First-principles data

* amorphous organosilicate dielectric (SiCOH) averaging 0.67 methyl groups per silicon atom (simulated as Si₂₇C₁₈O₄₅H₅₄), reaction Si-O + H2 → Si-H + H-O of one molecule with one Si-O bond, at one 1.63 Å bond picked for a low transition state, with the attacked Si bonded to 3 O and 1 C, and the leaving O to 2 Si at an angle of 134° to the bond: PBE0-D3(BJ) on r²SCAN+rVV10 geometries (remark: barely checked against measurements; the glass is a bond-switching model; probably about 0.2 eV too low, to judge by coupled cluster on molecules) transition-state energy relative to the gas-phase molecule and pristine glass 2.36 eV, ΔE‡ relative to the molecule's lowest minimum beside the bond 2.33 eV
* alpha-quartz SiO2 in P3221, Ga on Si's site, charge 0, spin 1/2, about C1 symmetry, nucleus: Si with 4 O at 1.60 to 1.62 Å, 4.06 Å from the atom with the most spin: DD-PBE0 on HSE06 geometries (remark: HSE06, which gave the structure, may spread the hole too far; the isotropic part lacks core polarization) isotropic ²⁹Si hyperfine parameter A_iso 0.37 MHz, anisotropic part b of the silicon-29 hyperfine interaction (where A∥ = a + 2b) -0.30 MHz
* gaseous AsEt2, name: diethylarsenic: ωB97M-V//ωB97X-D3(BJ) ΔE_relax (cation, neutral geometry → cation geometry) -0.35 eV, E(anion//anion) − E(anion//neutral) -0.12 eV
* the reaction CCHCH2CCCH2CHC* + O* → CCHCH2CCCHCHC* + OH* on Ir(211): optB88-vdW//rev-vdW-DF2 (remark: not checked against measurements) reaction energy with each species adsorbed separately -0.36 eV
* amorphous InGaZnO₄ generated with a cooling rate of 3 K/ps, In atom (neighbours O at 2.16, 2.16, 2.24 and 2.32 Å; nearest metal Zn at 3.29 Å; 1.96 Å from the defect) with the most spin in its sphere at an O vacancy (charge +1; the missing O was bonded to 1 In, 1 Ga and 1 Zn; nearest metals In at 2.0 Å, Zn at 2.0 Å, Ga at 2.6 Å, Ga at 3.2 Å and In at 3.8 Å): HSE06 on r²SCAN geometries (remark: not checked against measurements; a learned potential made the glass; it may ionize in a larger cell; this method's Ga and In couplings were 30 to 70% too small in two measured radicals; the isotropic part lacks core polarization; this form is never the stable one in HSE06) A_iso(¹¹⁵In) 5772 MHz, smallest-magnitude principal value of the ¹¹⁵In hyperfine tensor 5692 MHz, A_mid(¹¹⁵In) (hyperfine principal value of intermediate magnitude) 5693 MHz, largest-magnitude eigenvalue of the In-115 hyperfine matrix 5933 MHz
* the reaction SiFI* → SiF* + I* on Ni/Si-terminated NiSi(111): RPBE//rev-vdW-DF2 (remark: the surface itself rearranges; an adsorbate has partly split; the saddle has no imaginary mode on a rigid slab; the saddle is mainly another motion than the bond's breaking) activation barrier relative to the adsorbed reactant 0.12 eV
* AlN(0001), with NH2 on three in four of the top Al atoms and NH3 on the rest, Cl atom (bonded to Mo; one of 2 alike) of intact adsorbed MoO2Cl2, coverage 1.00 per nm²: r²SCAN ΔSCF on r²SCAN+rVV10 geometries (remark: not checked against measurements; the slab has an unscreened polarization field; less sure, as electrons probably drifted into a level that the hole pulls down) Cl 2p3/2 XPS chemical shift referenced to the Cl atom bonded to Mo in the free MoO₂Cl₂ molecule -3.69 eV, Cl 2p3/2 final-state shift (screening part only) vs. Mo-bonded Cl in MoO₂Cl₂(g) -1.40 eV
* HfO₂ in the polar orthorhombic Pca2_1 structure with Gd replacing 6.25% and Ti replacing 3.12% of the cations, charge-balanced by vacancies on 1.56% of the O sites, stress-free, one quasi-random Hf29Gd2TiO63 cell: r²SCAN+rVV10 effective coordination number of oxygen 3.4, average bond length l_av of O 2.129 Å
* nitrogen on the oxygen site near the interface of a-Al₂O₃ on a-InGaZnO₄, 2.7 Å into the amorphous InGaZnO4 from interface 2: HISS (remark: one site in one model; the glass itself may hold the carrier; includes a wider rearrangement of the stack; the same calculation in HSE06 missed its lab check) +2/-1 CTL referenced to the VBM of amorphous InGaZnO₄ 2.64 eV
* Hf(OiPr)4 adsorbed on 4H-SiC(0001), with one OH on each top Si atom, coverage 0.56 per nm², intact: ωB97M-V//r²SCAN+rVV10 (remark: not checked against measurements; an idealized termination; counts from the monomer, though the vapour can be largely dimers) binding energy to the surface (negative if bound) -1.40 eV
* gas-phase reaction SiH3CH2CHCH2 → CH2CHCH2 + SiH3: a collision-limit estimate on ωB97M-V//PBE0-D3(BJ) with Lindemann falloff (remark: not checked against measurements) log k upper limit (base 10, k in s⁻¹) at 300 °C and 100 Pa N₂ -9.8
* gas-phase dissociative ionization e⁻ + SiEt3 → SiEt2 + C2H5⁺ + 2 e⁻: CCSD(T)//ωB97X-D3(BJ) (remark: not checked against measurements) thermochemical onset at 0 K 10.59 eV